When Nb5N6 (P63/mcm) (-2.4% biaxial strain in the (10-10) plane, other dimensions held) is calculated with PBE, the average nearest-neighbor distance is 2.115 Å, the min. Nb–1NN distance is 2.102 Å and the longest Nb bond length in the first coordination shell is 2.188 Å.

When Sn2CuAg5 (Pm) (+1% uniaxial strain along [001], other dimensions held) is calculated with PBEsol, the average nearest-neighbor distance is 2.855 Å, the min. Ag–1NN distance is 2.817 Å and the longest Ag bond length in the first coordination shell is 3.049 Å.

We ran LDA on a 2D form of Bi2SnTe4 and found that its average nearest-neighbor distance is 3.061 Å, its distance between the outermost atomic planes is 11.11 Å, its unit-cell parameter a is 4.344 Å and its average of the 6 shortest interatomic distances from the Bi site is 3.125 Å.

When Zn3CdMg2Se6 (P3m1) (+1% biaxial strain in the (11-20) plane, other dimensions held) is calculated with PBEsol, the average nearest-neighbor distance is 2.501 Å, the min. Zn–1NN distance is 2.455 Å and the longest Zn bond length in the first coordination shell is 2.504 Å.

We ran PBE on Al2GaLuO6 (R3) (+2.4% biaxial strain in the (10-10) plane, other dimensions held) and found that its average nearest-neighbor distance is 1.946 Å, its min. Al–1NN distance is 1.881 Å and its longest Al bond length in the first coordination shell is 2.092 Å.

We ran PBEsol on a sheet of Re2S3Se and found that its average nearest-neighbor distance is 2.402 Å, its distance between the outermost atomic planes is 3.404 Å, its unit-cell parameter a is 3.027 Å, its b is 5.715 Å and its average of the 6 shortest interatomic distances from the Re site is 2.432 Å.

When Ca3NBi (Pm-3m) (on the lattice of Sr3NBi) is calculated with r²SCAN, the average nearest-neighbor distance is 2.832 Å and the average of the 2 shortest interatomic distances from the Ca site is 2.615 Å.

When Mo5W (P2/m) (-1.5% uniaxial strain along [100], other dimensions held) is calculated with PBEsol, the average nearest-neighbor distance is 2.676 Å, the min. Mo–1NN distance is 2.676 Å and the longest Mo bond length in the first coordination shell is 2.716 Å.

We ran r²SCAN on TiGeSi2O8 (P3m1) (on the lattice of ZrGeSi2O8) and found that its average nearest-neighbor distance is 1.694 Å and its average of the 4 shortest interatomic distances from the Ti site is 1.817 Å.

When Zn2KBO3Cl2 (R32) (+1.6% biaxial strain in the (0001) plane, other dimensions held) is calculated with PBEsol, the average nearest-neighbor distance is 1.909 Å, the min. O–1NN distance is 1.384 Å and the longest O bond length in the first coordination shell is 1.384 Å.

We ran r²SCAN on ordered CdS0.4Se0.6 (C2/m) (+4.5% shear strain between [100] and [010]) and found that its average nearest-neighbor distance is 2.720 Å, its min. S–1NN distance is 2.671 Å and its longest S bond length in the first coordination shell is 2.876 Å.

We ran PBEsol on ordered Mg0.2Zn0.8O (P3m1) (+3% uniaxial strain along [1-100], other dimensions held) and found that its average nearest-neighbor distance is 1.994 Å, its min. Zn–1NN distance is 1.994 Å and its longest Zn bond length in the first coordination shell is 2.004 Å.

When ScIn2BN4 (Cm) (on the lattice of Ga2ScBN4) is calculated with PBEsol, the average nearest-neighbor distance is 1.757 Å and the average of the 4 shortest interatomic distances from the In site is 2.041 Å.

We ran PBE on TiAl2SrO6 (Imm2) (-3% biaxial strain in the (010) plane, other dimensions held) and found that its average nearest-neighbor distance is 1.897 Å, its min. Sr–1NN distance is 2.235 Å and its longest Sr bond length in the first coordination shell is 2.439 Å.

When NbSTe (P-6m2) (+2.4% shear strain between [1-100] and [0001]) is calculated with r2SCAN+D3(BJ), the average nearest-neighbor distance is 2.637 Å, the min. Nb–1NN distance is 2.500 Å and the longest Nb bond length in the first coordination shell is 2.777 Å.

When CdI2-type SnSe2 (+4.5% shear strain between [1-100] and [11-20]) is calculated with PBE+D3(BJ), the average nearest-neighbor distance is 2.703 Å, the min. Se–1NN distance is 2.703 Å and the longest Se bond length in the first coordination shell is 2.761 Å.

When RbBr (Pm-3m) (+2% biaxial strain in the (001) plane, other dimensions held) is calculated with LDA, the average nearest-neighbor distance is 3.482 Å, the min. Rb–1NN distance is 3.482 Å and the longest Rb bond length in the first coordination shell is 3.482 Å.

We ran PBEsol on a 2D form of BiSnSbSe4 and found that its average nearest-neighbor distance is 2.873 Å, its distance between the outermost atomic planes is 10.40 Å, its unit-cell parameter a is 4.092 Å and its mean distance between the Se site and its first-shell neighbors is 2.933 Å.

We ran PBE on GaCaGeH (P3m1) (remark: doubtful) and found that its average nearest-neighbor distance is 2.103 Å.

We ran r2SCAN+D3(BJ) on SnZrS2Se2 (Cm) (+2.4% biaxial strain in the (100) plane, other dimensions held) and found that its average nearest-neighbor distance is 2.619 Å, its min. Se–1NN distance is 2.690 Å and its longest Se bond length in the first coordination shell is 2.814 Å.

We ran PBE on InNi2Sb (Pmn2_1) (+2% uniaxial strain along [100], other dimensions held) and found that its average nearest-neighbor distance is 2.575 Å, its min. Sb–1NN distance is 2.507 Å and its longest Sb bond length in the first coordination shell is 2.643 Å.

When a 2D form of ordered HfS1.5Se0.5 is calculated with r²SCAN, the average nearest-neighbor distance is 2.559 Å, the distance between the outermost atomic planes is 3.020 Å, the unit-cell parameter a is 3.672 Å, the b is 6.353 Å and the average of the 6 shortest interatomic distances from the Hf site is 2.573 Å.

When AlCuTe2 (P3m1) (+1% biaxial strain in the (0001) plane, other dimensions held) is calculated with PBEsol, the average nearest-neighbor distance is 2.567 Å, the min. Te–1NN distance is 2.537 Å and the longest Te bond length in the first coordination shell is 2.741 Å.

When 24R-SiC (+2.4% biaxial strain in the (0001) plane, other dimensions held) is calculated with PBE, the average nearest-neighbor distance is 1.909 Å, the min. Si–1NN distance is 1.907 Å and the longest Si bond length in the first coordination shell is 1.934 Å.